Simulation summary

r2SCAN+rVV10 run on TaRuTe4 [Pmn2_1, orthorhombic] finished: density of states at the Fermi level = 0.45 per eV per atom